First-principles data

DFT-r2SCAN run on CsRbC2 [#62] finished: average atomic basin volume of cesium from Bader analysis = 40.8 Å3, average atomic basin volume of rubidium from Bader analysis = 28.9 Å3, average atomic basin volume of carbon from Bader analysis = 23.8 Å3
r2SCAN+rVV10 run on La3ScSe4 [#65] finished: average atomic basin volume of lanthanum from Bader analysis = 23.3 Å3, average atomic basin volume of scandium from Bader analysis = 12.5 Å3, average atomic basin volume of selenium from Bader analysis = 31.7 Å3
DFT-r2SCAN run on Ba2YHO3 [#129] finished: average atomic basin volume of barium from Bader analysis = 26.9 Å3, average atomic basin volume of yttrium from Bader analysis = 12.4 Å3, average atomic basin volume of oxygen from Bader analysis = 16.4 Å3, average atomic basin volume of hydrogen from Bader analysis = 17.2 Å3
DFT-r2SCAN run on Sr2Cu5Au12 [#166] finished: average atomic basin volume of strontium from Bader analysis = 18.2 Å3, average atomic basin volume of copper from Bader analysis = 12.4 Å3, average atomic basin volume of gold from Bader analysis = 20.7 Å3
DFT-r2SCAN run on Rb2Li2HfS4 [#12] finished: average atomic basin volume of rubidium from Bader analysis = 27.0 Å3, average atomic basin volume of lithium from Bader analysis = 3.3 Å3, average atomic basin volume of hafnium from Bader analysis = 12.7 Å3, average atomic basin volume of sulfur from Bader analysis = 32.6 Å3
r2SCAN+rVV10 run on K4SnCl6 [#167] finished: average atomic basin volume of potassium from Bader analysis = 21.5 Å3, average atomic basin volume of tin from Bader analysis = 20.8 Å3, average atomic basin volume of chlorine from Bader analysis = 35.0 Å3
DFT-r2SCAN run on Hf3Ge [#82] finished: average atomic basin volume of hafnium from Bader analysis = 19.0 Å3, average atomic basin volume of germanium from Bader analysis = 24.4 Å3
DFT-r2SCAN run on Nb4SnC2Te [#187] finished: average atomic basin volume of niobium from Bader analysis = 13.6 Å3, average atomic basin volume of tin from Bader analysis = 25.5 Å3, average atomic basin volume of carbon from Bader analysis = 12.1 Å3, average atomic basin volume of tellurium from Bader analysis = 25.5 Å3